First-principles data

Bi₃TaLi₁₂O₁₆ (#160) was studied in HSE06, where its excess enthalpy over a mechanical mixture of I4̄3m Li₃BiO₄ and I4̄3m Li₃TaO₄ equals -0.497 meV/atom.